First-principles data

Calculations on nitrogen at a substitutional site in rhombohedral C (space group R-3m) ((111)-oriented, in-plane biaxial strain of +0.5%, 1 of 32 sites doped) with GGA-PBE yield a calculated max. energy gap near EF of 3.518 eV and a calculated HOMO-LUMO gap of 0.000 eV. In the lab, undoped C (phase not stated) shows a band gap of 5.5 eV (293 K, insulating carbon).